{"formula": "ordered Zr0.5Ti0.5TaSnTe6", "sg": "P1", "xc": "MACE-MPA-0 (machine-learned potential)", "remark": "doubtful: it includes the strain energy of another functional's geometry", "mixing enthalpy with respect to Cm ZrTaSnTe6 and Cm TiTaSnTe6 [meV/atom]": 1.077}